Hf2Ga in No. 140, r2SCAN-optimized geometry by PBEsol + Boltzmann transport with a constant mean free path (remark: the same calculation in r2SCAN missed its lab check) → apparent carrier density from the size of the mean Hall coefficient at 295 K 2.57 ×10²² cm⁻³, Hall mobility at 295 K per nm of mean free path 2.06 cm²/(V s)